formula	symmetry	case	theory	remark	result
gaseous XeF3	-	name: xenon trifluoride	binary-encounter-Bethe (BEB) theory on Hartree-Fock orbitals with an ωB97M-V threshold	not checked against measurements; its ionization threshold is unsure	maximum total electron-impact ionization cross section 6.78 Å²; electron impact energy at maximum σ_ion 104 eV
gaseous Hf(OMe)3(OH2)	-	name: aquatrimethoxohafnium	ωB97M-V//ωB97X-D3(BJ)	not checked against measurements	adiabatic ionisation potential (AIP) 4.39 eV
amorphous indium zinc oxide with an atomic In:Zn ratio of 1:5	-	O atom (bonded to 1 In and 3 Zn; 2.86 Å from the defect) at an O vacancy (charge 0; the missing O was bonded to 4 Zn; nearest metals Zn at 1.5 Å, Zn at 1.8 Å, Zn at 2.0 Å, Zn at 2.4 Å and Zn at 3.2 Å)	LAK on r²SCAN geometries	such values missed their lab check; a learned potential made the glass	oxygen-17 quadrupolar coupling C_Q -1.45 MHz
beta-Si3N4	-	iridium on the silicon site (Ir_Si), M_tot = 2 μ_B at q = -1, M_tot = 1 μ_B at q = -2	hybrid DFT (HSE06)	the spin is unsure; such values missed their lab check	PL FWHM (0 K, hole capture, initial charge -2) 0.48 eV
the gas-phase abstraction NbF5 + SiCl3 → NbF4 + SiCl3F	-	-	PW6B95-D3(BJ)//ωB97X-D3(BJ)	the same calculation in ωB97M-V missed its lab check on activation energies	enthalpy of activation at 298 K (doublet pathway, from separated reactants) 0.9 kJ mol⁻¹
amorphous Ga-Zn oxide (Ga:Zn = 1:2)	-	H atom (neighbours Zn at 1.73 Å (which has 4 O), Zn at 1.92 Å (4 O); nearest O at 2.49 and 2.51 Å) with the most spin in its sphere at interstitial H (charge 0; as H on metal; nearest metals Zn at 1.7 Å, Zn at 1.9 Å, Zn at 2.9 Å, Zn at 3.0 Å and Ga at 3.1 Å)	HSE06 on r²SCAN geometries	a learned potential made the glass; this form is never the stable one in HSE06	s-like net spin within the atom's PAW radius 0.214 electrons
Cr_i (intralayer) in free-standing monolayer 2H-MoTe2	-	-	r²SCAN+rVV10	such values missed their lab check	(+/2+) charge transition level above the VBM -0.36 eV; (+/2+) charge transition level below the CBM 1.53 eV; (+2/+1) charge transition level relative to the vacuum level -5.43 eV; (0/+) charge transition level above the VBM 0.34 eV; (0/+) charge transition level below the CBM 0.84 eV; (+1/0) charge transition level relative to the vacuum level -4.74 eV
amorphous In2O3	-	O atom (bonded to 4 In at 2.07 to 2.21 Å), defect-free, melt-quenched sample 3	DFT (r2SCAN)	such values missed their lab check; a learned potential made the glass; the sign means little, as η is near 1	oxygen-17 quadrupolar coupling C_Q 2.78 MHz; electric-field-gradient (EFG) asymmetry η 0.97
bare Al(111) surface	-	N atom (bonded to 3 Al of the surface) of adsorbed atomic N, 0.91 nm⁻² coverage	RPBE ΔSCF on r²SCAN+rVV10 geometries	its lab check passed, but had no case like this	binding energy of the N 1s photoemission line (zero at the Fermi level, calibrated using one measured line) 395.60 eV
cyclo[CH2CH2CHCHCH] adsorbed on Si-terminated Mo3Si(110)	-	-	rev-vdW-DF2	-	net Bader charge of the adsorbate -0.60 e; change in work function due to adsorption of one adsorbate per 1.35 nm² -0.44 eV; ω_max of the adsorbate (harmonic) 3120 1/cm
clean (110) surface of tungsten in comparison with amorphous SiO2 bearing 4.1 OH per square nanometer	-	initial uptake of HfCl4 after the inhibitor 1,3-diisopropylimidazol-2-ylidene (100 Pa; a layer with a one-molecule gap in each cell wherever it stays, which leaves SiO2 with none), precursor partial pressure 10 Pa	transition-state theory on optB88-vdW//r²SCAN+rVV10 (no better than guessing on published processes)	r2SCAN+rVV10 missed its lab check on sticking probabilities; first steps on ideal surfaces, not a film's selectivity; one patch of a glass that a learned potential made; the slab has a lower form; this approach missed its lab check on selectivity; uptake on SiO2 may be too high; uptake on W(110) may be too high	log10 of the W(110)/SiO2 uptake rate ratio at 150 °C 0.0; log10 of the W(110)/SiO2 uptake rate ratio at 250 °C 0.0; log10 of the W(110)/SiO2 uptake rate ratio at 350 °C 0.1
pristine Ru(0001)	-	trihydrido(trimethylamine)aluminium adsorbed on a full inhibitor layer of aniline (bound by aniline → C6H6N* + ½ H2; 1.9 per nm²), less one molecule per cell,, cell footprint 1.57 nm²	r²SCAN+rVV10	not checked against measurements	adsorption energy for molecular (undissociated) adsorption, negative if favourable -4.31 eV
TaCl5 adsorbed on hydroxylated monoclinic HfO2(-111), with 2.3 terminal OH and 2.3 bridging OH per nm²	-	coverage 0.76 per nm², intact	ωB97M-V//r²SCAN+rVV10	not checked against measurements; a bond of the surface opens	adsorption energy, defined as E(adsorbate/surface) − E(surface) − E(free adsorbate) -3.19 eV
amorphous SiO2 with an areal OH density of 4.1 groups/nm²	-	reaction O-H* + SiCl4 → O-SiCl3* + HCl (first ligand exchange), cell cross-section 1.45 nm² parallel to the surface	r²SCAN+rVV10	not checked against measurements; one patch of a glass that a learned potential made	pre-reaction adsorption energy, negative when bound -0.60 eV; reaction energy after desorption of the gaseous product, relative to the separated reactants -0.32 eV; reaction energy from separated reactants to separated products, best site found -0.61 eV; E_rxn with the gaseous product still adsorbed, relative to the separated reactants -0.69 eV; desorption energy E_des (gaseous product) 0.37 eV
(011) TB in NiSi (MnP structure)	-	-	DFT (r2SCAN)	not checked against measurements	grain-boundary energy γGB 0.279 J/m2; interfacial excess volume per unit area 0.04 Å
bare (100) face of TiN	-	C atom (bonded to 2 C and O, and to Ti of the surface) of intact adsorbed hexafluoroacetylacetone (enol), 0.86 nm⁻² coverage	PBEsol ΔSCF on r²SCAN+rVV10 geometries	not checked against measurements; at best metastable, as a reacted form is lower	core-level C 1s binding-energy shift (relative to C bonded to O and 2 C in gaseous Hhfac, 1.31, 1.36 and 1.52 Å from its heavy neighbours, after adding the adsorbate-free surface's work function) -5.37 eV
β-ZrF4(100) decorated with a single ZrF4 unit	-	reaction Zr(hfac)3* + F* → ZrF(hfac)3(g) at the added Zr atom (originally bonded to 6 F), simulation cell with a 1.54 nm² cross-section parallel to the surface	rev-vdW-DF2//r²SCAN+rVV10	not checked against measurements; crowded by its periodic images	E_des(etch product) 1.78 eV
gas-phase dissociative ionization e⁻ + InMe2(Me-amd) → InMe(Me-amd)⁺ + CH3 + 2 e⁻	-	Me-amd: N,N'-dimethylacetamidinato	PBE0-D3(BJ)//ωB97X-D3(BJ)	not checked against measurements	thermochemical threshold Eth(0 K) 8.08 eV
removal of one hydrogen atom from an isolated WHF4 molecule to leave WF4	-	-	B2GP-PLYP-D3(BJ)//ωB97X-D3(BJ)	not checked against measurements	BDE(0 K) 2.26 eV
non-crystalline In–Ga–Zn oxide with [In]:[Ga]:[Zn] = 5:1:6	-	In atom (bonded to 5 O; 3.27 Å from the defect) at interstitial H (charge -1; as H on metal; nearest metals In at 1.9 Å, Zn at 1.9 Å, Zn at 3.0 Å, In at 3.1 Å and In at 3.3 Å)	HSE06 on r²SCAN geometries	such values missed their lab check, which had only other elements; a learned potential made the glass; usually not the lowest form at this charge	nuclear quadrupole interaction constant C_Q(¹¹⁵In) -103 MHz
gas-phase reaction Mg(SH)2 → Mg(SH) + SH	-	-	ωB97M-V//PBE0-D3(BJ)	not checked against measurements	reaction enthalpy for bond cleavage at 298 K 353.2 kJ mol⁻¹; reaction free energy at 298 K and 1 bar 313 kJ mol⁻¹; reaction free energy at 500 K and 1 bar 285 kJ mol⁻¹; reaction free energy at 700 K and 1 bar 257 kJ mol⁻¹
wurtzite ZnO	P63mc	Sn on Zn's site next to a vacancy of Zn, charge +2, spin 1, about Cs symmetry, nucleus: Zn with 4 O at 1.94 to 2.00 Å, 2.0 Å from the atom with the most spin, mean of 2 alike	DD-PBE0 on HSE06 geometries	-	eQV_zz/h (⁶⁷Zn) 16.8 MHz; Voronoi spin population of the atom 0.007 electrons
gas-phase dissociative ionization e⁻ + hmds → (CH3)3SiN + SiMe3⁺ + 2 e⁻	-	parent molecule: bis(trimethylsilyl)aminyl radical	r²SCAN-D4//ωB97X-D3(BJ)	not checked against measurements	thermochemical threshold Eth(0 K) 10.57 eV
a-InGaZnO4 (cooling rate 270 K/ps)	-	In atom (bonded to 4 O and 1 H; to 6 O without the defect; 2.36 Å from the defect) at an O vacancy holding one H (charge +1; as H on metal; the missing O was bonded to 2 In, 1 Ga and 1 Zn; nearest metals Ga at 1.8 Å, Zn at 2.2 Å, In at 2.6 Å, In at 2.8 Å and Ga at 3.3 Å)	DFT (r2SCAN)	not checked against measurements; a learned potential made the glass; without the cell's charged background, about 0.2 eV higher per unit of positive charge; with the core hole its sign may differ	In 1s binding energy shift in the initial-state approximation, relative to the In mean in the pristine film 0.62 eV; ΔEB(In 1s, initial state) with respect to the same site in the defect-free cell 0.34 eV